DFT results

| Formula | Symmetry | Case | Theory | N(E) within ~0.2 eV of E_F [states/eV per atom] |
|---|---|---|---|---|
| SnS | P6_3mc, hexagonal | - | DFT (PBE) | 0.078 |
| V2OTeI2 | P4mm | at 8 GPa | MS2 | 0.539 |